## Mg6PtBi2 [P-62m]
r2SCAN meta-GGA results
remark: metallic, and in good metals electrons carry most of the heat
bulk-to-shear modulus ratio: 4.26
vl: 3.27 km/s
transverse sound velocity: 1.38 km/s
average sound velocity: 1.56 km/s
θD: 164 K
theoretical minimum κL: 0.42 W m-1 K-1